Simulation summary

bixbyite indium sesquioxide in Ia-3, no. 206, indium-site calcium (CaIn), charge 0, spin 1/2, on the In site with 6 O at a mean 2.18 Å, about C1 symmetry, nucleus: In with 6 O at 2.12 to 2.24 Å, 2.23 Å from the atom with the most spin by PBEsol on HSE06 geometries (remark: a lower, rearranged state exists; the isotropic part lacks core polarization) → ¹¹⁵In isotropic hyperfine constant -69.6 MHz, b(¹¹⁵In) (A∥ = a + 2b) -2.49 MHz